Calculated properties

Within DFT (r2SCAN), Mn5Co24 (I-43m, No. 217) is found to have a largest atom-resolved magnetic moment of 3.71 Bohr magnetons, a magnetization of 2.20 T, an abs(P(E_F)) of 69 % and an E(lowest non-FM order) − E(FM) of 23 meV per magnetic atom.

F at infinite dilution in Hf2AlN MAX phase (P63/mmc, No. 194) was studied in DFT-PBEsol, where its heat of solution of fluorine on the nitrogen sublattice equals -1.36 eV, its solution energy of F on the N site at saturation equals 3.24 eV and its F_N defect relaxation volume ΔV_rel equals 1.9 Å³.

Sc3Ge4 (Cmcm, No. 63) was studied in revTPSS, where its magnetization M equals 0.00 Bohr magnetons per atom.

Within DFT (LDA), Sc5O2 (C2/m, No. 12) is found to have a magnetization M of 0.00 Bohr magnetons per atom.

Within DFT (r2SCAN), ZnTiF6 (zinc hexafluorotitanate) (R-3, No. 148) is found to have a formation energy of -3.29 eV atom⁻¹.

a (105)-oriented La5Sb4Br surface (Immm, No. 71) was studied in r2SCAN+rVV10, where its vacuum work function equals 3.18 eV.

Sr3GaN3 (P63/m, No. 176) was studied in the study of doping limits (r2SCAN, against HSE06's band edges), where its n-type doping limit below the conduction band minimum equals -1.397 eV and its p-type dopability limit above the valence band edge equals 1.02 eV.

Within r2SCAN+rVV10, K3BiAs6Se12 (P-3) is found to have a bulk modulus B_0 of 19 GPa.

GaCrSbO6 (P42nm, No. 102) was studied in r2SCAN+U (remark: the magnetic order is undecided), where its largest atom-resolved magnetic moment equals 1.75 Bohr magnetons, its magnetization equals 0.00 T and its E(lowest non-FM order) − E(FM) equals 0.0 meV per magnetic atom.

a (01-12)-oriented Hf6ON surface (R-3, No. 148) was studied in DFT (r2SCAN), where its vacuum work function equals 3.80 eV.

Within a hydrogen-like model (on r2SCAN's band mass), a nitrogen atom occupying an oxygen lattice site (N_O) in Bi2O2Te (bismuth oxytelluride) (I4/mmm, No. 139) (remark: a hydrogen-like estimate) is found to have a depth of the deepest energy level introduced by nitrogen of 0.00 eV and a N acceptor binding energy measured from the VBM of 0.00 eV.

Ca3AlO (Pm-3m, No. 221) was studied in DFT (r2SCAN), where its formation energy equals -1.40 eV atom⁻¹.

Within DFT (r2SCAN), a (110)-oriented Nd3Au3Bi4 surface (I-43d, No. 220) (remark: on (110), C next to Nd, H to Au and Nd) is found to have a r2SCAN dissociative adsorption energy of CH4 (adjacent fragments) of 0.88 eV.

Hf2Co21B6 (Fm-3m, No. 225) was studied in r2SCAN, with faces that a learned potential relaxed and DFT didn't, where its E_f (5 nm NP, from slabs relaxed by MLIP, not DFT) equals 0.012 eV atom⁻¹.

ZrCoZn (Cmcm, No. 63) was studied in DFT (r2SCAN), where its formation energy equals -0.29 eV atom⁻¹.

Within G₀W₀@r2SCAN, Li2CaSiO4 (lithium calcium silicate) (I-42m, No. 121) is found to have a computed minimum direct gap minus fundamental gap from G0W0, excluding exciton binding of 0.48 eV.